Calculated properties

thermal ALD of Mo on Mo(110) from Mo(C6H6)2, then HCHO, doses: 10 Pa for 2 s then 100 Pa for 10 s, with 5 s purges by a mean-field microkinetic model on optB88-vdW//rev-vdW-DF2 (worse than guessing on published processes) (remark: this model missed its lab check; the model has no sink for the precursor's carbon, so any that stays limits growth; saturation is unsure, as dense layers rebuild the surface; no growth of Mo, with solid C favoured; that may be false, as this functional puts deposition too far uphill; the precursor alone deposits more if its residues can form a compound) → net Mo growth per cycle (300 °C) 0.00 atoms/nm²
thermal ALD of MoSi2 on Mo/Si-terminated tetragonal MoSi2(110) from MoBr4, then SiH2I2, doses: 10 Pa for 2 s then 100 Pa for 10 s, with 5 s purges by a mean-field microkinetic model on rev-vdW-DF2 (worse than guessing on published processes) (remark: this model missed its lab check; growth from the precursor alone may be false; some by-products' volatility is assumed; by-products leave only because the model's crowding weakens their binding; self-limited growth) → net Mo growth per cycle (300 °C) 6.1 atoms/nm², net Si growth per cycle (300 °C) 12 atoms/nm²